First-principles data

According to r2SCAN, S on O's site next to interstitial O in beta-Ga2O3 in C2/m (in its lowest form at each charge) (remark: not checked against measurements) has a V_rel (q = 0) of 20.1 Å3, a dE_f/dε for biaxial strain in the (001) plane, tension positive, q = 0 of -228 meV/% and a strain derivative of the defect formation energy under uniaxial tension along [100], charge state 0 of -32 meV/%. According to HSE06, Pt on Si's site next to interstitial O in diamond cubic Si in Fd-3m (in its lowest form at each charge) has a relaxation volume in charge state +1 with the Fermi level at the valence band maximum of 10.9 Å3, a relaxation volume of the defect with charge +1, electron chemical potential at the CBM of 8.0 Å3, a (dE_f/dε_∥)_min over orientations, (001) biaxial strain, tension positive, q = +1, EF = E_VBM of -117 meV/%, a max. slope of formation energy vs. (001) biaxial tensile strain across orientational variants of the defect, q = +1, EF = VBM of -18 meV/%, a lowest slope of formation energy vs. tensile strain among defect orientations, uniaxial stress along [110], charge +1, Fermi level at the valence band maximum of -117 meV/% and a max. dE_f/dε over orientations (uniaxial stress ∥ [110], tensile ε > 0, q = +1, EF = E_VBM) of 44 meV/%. According to HSE06, the sodium-magnesium pair (Na_i–Mg_Si) in α-quartz SiO2 (in its lowest form at each charge) (remark: depends on the cell's size; not checked against measurements) has a V_rel (q = 0) of 37.3 Å3. According to DD-r²SCAN, Al on Y's site next to a vacancy of O in cubic Y2O3 in Ia-3 (in its lowest form at each charge) (remark: not checked against measurements) has a relaxation volume in charge state +1 with the Fermi level at the valence band maximum of -14.5 Å3 and a relaxation volume of the defect with charge +1, electron chemical potential at the CBM of -9.8 Å3. According to HSE06, the antimony interstitial (Sb_i) in zircon-type HfSiO4 (in the lowest form on its migration path) (remark: a rival form or path lies close; not checked against measurements) has a relaxation volume in charge state -1 with the Fermi level at the valence band maximum of 23.5 Å3 and a relaxation volume of the defect with charge -1, electron chemical potential at the CBM of 19.5 Å3. At the DD-r²SCAN level, Ti on Si's site next to interstitial O in 4H-SiC in P63mc (in its lowest form at each charge) (remark: not checked against measurements) shows a V_rel (q = 0) of 14.9 Å3, a dE_f/dε for biaxial strain in the (001) plane, tension positive, q = 0 of -252 meV/%, a dE_f/dε for uniaxial stress ∥ [100] (ε > 0 in tension, q = 0, min. over orientations) of -119 meV/% and a strain sensitivity of the defect formation energy under [100] uniaxial tensile stress, signed maximum over orientations (q = 0) of -63 meV/%. At the r2SCAN level, the lithium-germanium pair (Li_Ga–Ge_Ga) in GaN (in its lowest form at each charge) (remark: not checked against measurements) shows a V_rel (q = 0) of 0.5 Å3, a dE_f/dε for biaxial strain in the (001) plane, tension positive, q = 0 of -47 meV/%, a dE_f/dε for uniaxial stress ∥ [100] (ε > 0 in tension, q = 0, min. over orientations) of -19 meV/% and a strain sensitivity of the defect formation energy under [100] uniaxial tensile stress, signed maximum over orientations (q = 0) of -14 meV/%. At the DD-r²SCAN level, the tungsten-strontium pair (W_Hf–Sr_Hf) in ordered Hf0.5Zr0.5O2 in Pc, no. 7 (an ordered alloy, in its lowest form at each charge) (remark: not checked against measurements) shows a V_rel (q = 0) of 8.9 Å3, a dE_f/dε for biaxial strain in the (001) plane, tension positive, q = 0 of -174 meV/% and a strain derivative of the defect formation energy under uniaxial tension along [100], charge state 0 of -54 meV/%. According to DD-r²SCAN, the tantalum-nitrogen pair (Ta_Hf–N_O) in monoclinic HfO2 (in its lowest form at each charge) (remark: not checked against measurements) has a relaxation volume in charge state -1 with the Fermi level at the valence band maximum of 1.8 Å3 and a relaxation volume of the defect with charge -1, electron chemical potential at the CBM of 0.5 Å3. At the r2SCAN level, the vacancy-carbon pair (V_N–C_N) in WC-type TaN (in the lowest form on its migration path) (remark: a rival form or path lies close; not checked against measurements) shows a defect relaxation volume of 1.1 Å3. According to r2SCAN, the V_Ta–C complex in TaB2 in P6/mmm, no. 191 (C next to 3 B, host B displaced off the lattice sites) (remark: the real crystal is probably full of vacancies, unlike this ideal one; rough, from a coarse k-mesh) has a defect relaxation volume of 1.6 Å3. According to r2SCAN, migration of the oxygen interstitial in ZrN in Fm-3m, no. 225 (at the highest saddle for diffusion in three dimensions, O next to 4 Zr and 2 N, host N displaced off the lattice sites) (remark: rough, from a coarse k-mesh) has a defect relaxation volume of 14.5 Å3. According to PBEsol, interstitial Ti in CaF2 in Fm-3m (in the lowest form on its migration path) (remark: not checked against measurements) has a relaxation volume in charge state +2 with the Fermi level at the valence band maximum of 16.6 Å3 and a relaxation volume of the defect with charge +2, electron chemical potential at the CBM of 38.2 Å3. According to HSE06, the silver interstitial (Ag_i) in rutile SnO2 in P42/mnm, no. 136 (in the lowest form on its migration path) (remark: not checked against measurements) has a relaxation volume in charge state +1 with the Fermi level at the valence band maximum of 13.4 Å3 and a relaxation volume of the defect with charge +1, electron chemical potential at the CBM of 22.2 Å3. At the HSE06 level, the gallium-aluminum pair (Ga_Zr–Al_Zr) in monoclinic ZrO2 in P21/c, no. 14 (in its lowest form at each charge) (remark: not checked against measurements) shows a V_rel (q = 0) of -4.4 Å3, a dE_f/dε for biaxial strain in the (001) plane, tension positive, q = 0 of 221 meV/% and a strain derivative of the defect formation energy under uniaxial tension along [100], charge state 0 of 71 meV/%. At the DD-r²SCAN level, the hydrogen-phosphorus pair (H_i–P_Si) in sinoite (Si2N2O) (in its lowest form at each charge) (remark: not checked against measurements) shows a relaxation volume in charge state -2 with the Fermi level at the valence band maximum of 17.9 Å3, a relaxation volume of the defect with charge -2, electron chemical potential at the CBM of -2.4 Å3, a change in formation energy per unit tensile biaxial strain in the (001) plane for charge state -2 with the Fermi level at the valence band maximum of -261 meV/% and a formation energy change per unit tensile strain under [100] uniaxial stress, q = -2, EF at the valence band maximum of -119 meV/%. According to r2SCAN, Hf on Si's site next to Hf on Si's site in beta-Si3N4 in P63/m (in its lowest form at each charge) (remark: not checked against measurements) has a relaxation volume in charge state -1 with the Fermi level at the valence band maximum of 25.3 Å3 and a relaxation volume of the defect with charge -1, electron chemical potential at the CBM of 22.9 Å3. According to DD-r²SCAN, the strontium-hafnium pair (Sr_La–Hf_La) in A-type La2O3 (in its lowest form at each charge) (remark: not checked against measurements) has a V_rel (q = 0) of -1.4 Å3, a dE_f/dε for biaxial strain in the (001) plane, tension positive, q = 0 of 137 meV/%, a dE_f/dε for uniaxial stress ∥ [100] (ε > 0 in tension, q = 0, min. over orientations) of 19 meV/% and a strain sensitivity of the defect formation energy under [100] uniaxial tensile stress, signed maximum over orientations (q = 0) of 38 meV/%. According to HSE06, the zinc-fluorine pair (Zn_Al–F_O) in α-Al2O3 in R-3c, no. 167 (in its lowest form at each charge) (remark: not checked against measurements) has a V_rel (q = 0) of 6.1 Å3, a dE_f/dε for biaxial strain in the (001) plane, tension positive, q = 0 of -167 meV/%, a dE_f/dε for uniaxial stress ∥ [100] (ε > 0 in tension, q = 0, min. over orientations) of -79 meV/% and a strain sensitivity of the defect formation energy under [100] uniaxial tensile stress, signed maximum over orientations (q = 0) of -44 meV/%. At the DD-r²SCAN level, the hydrogen-hafnium pair (H_i–Hf_Al) in AlN (in its lowest form at each charge) (remark: not checked against measurements) shows a V_rel (q = 0) of 10.9 Å3, a dE_f/dε for biaxial strain in the (001) plane, tension positive, q = 0 of -235 meV/%, a dE_f/dε for uniaxial stress ∥ [100] (ε > 0 in tension, q = 0, min. over orientations) of -94 meV/% and a strain sensitivity of the defect formation energy under [100] uniaxial tensile stress, signed maximum over orientations (q = 0) of -62 meV/%. According to HSE06, the molybdenum interstitial (Mo_i) in wurtzite BeO (in the lowest form on its migration path) (remark: not checked against measurements) has a relaxation volume in charge state +2 with the Fermi level at the valence band maximum of 23.6 Å3 and a relaxation volume of the defect with charge +2, electron chemical potential at the CBM of 39.6 Å3. At the r2SCAN level, the vacancy-oxygen pair (V_N–O_N) in zinc-blende BN (in the lowest form on its migration path) (remark: the pair may not be bound; a rival form or path lies close; not checked against measurements) shows a relaxation volume in charge state +2 with the Fermi level at the valence band maximum of 0.0 Å3 and a relaxation volume of the defect with charge +2, electron chemical potential at the CBM of 1.1 Å3.